Calculated properties

a-InGaZnO4 obtained at a quenching rate of 270 K ps⁻¹, Zn atom (with a share of the trapped electrons; neighbours O at 1.89 and 1.94 Å; nearest metal Ga at 2.54 Å; 1.62 Å from the defect) at an O vacancy (charge 0; the missing O was bonded to 2 Ga and 1 Zn; nearest metals Zn at 1.6 Å, Ga at 1.8 Å, Ga at 1.8 Å, Zn at 3.2 Å and In at 3.4 Å) by DFT (r2SCAN) (remark: such values missed their lab check; a learned potential made the glass) → quadrupole coupling C_Q of ⁶⁷Zn 41.0 MHz, field-gradient asymmetry η 0.32